First-principles data

β-Si3N4(0001) (NH2: 6.0 nm⁻², NH: 6.0 nm⁻²), band of the antisymmetric N-H stretch of weakly hydrogen-bonded NH2 bonded to Si (5 modes per cell) at the reacting site after the step N-H* + MoCl5 → N-MoCl4* + HCl, 1.5 nm² surface cell | r2SCAN+rVV10 (remark: such values missed their lab check in r2SCAN+rVV10; the product may have lower forms; rough for a hydrogen-bonded group) | ν_anh (Morse estimate): 3442 cm-1
a-SiO2 with 4.1 surface OH sites per nm², band of the O-H stretch of weakly hydrogen-bonded OH bonded to Si (one mode per cell) at the reacting site after the step O-H* + SiCl4 → O-SiCl3* + HCl, 1.5 nm² surface cell | r2SCAN+rVV10 (remark: such values missed their lab check in r2SCAN+rVV10; one small patch, and a learned potential made the glass; the product may have lower forms; rough for a hydrogen-bonded group) | ν_anh (Morse estimate): 3506 cm-1